First-principles data

Calculations on Ag$_2$Cu$_3$F$_{10}$ (P1) with r2SCAN+U yield a nearest neighbours (Cu–F) of 1.85 Å and a nearest neighbours (Ag–F) of 2.05 Å. Calculations on NbGa (I4$_1$/amd) with DFT-r2SCAN yield a nearest neighbours (Ga–Ga) of 2.43 Å and a nearest neighbours (Nb–Ga) of 2.63 Å.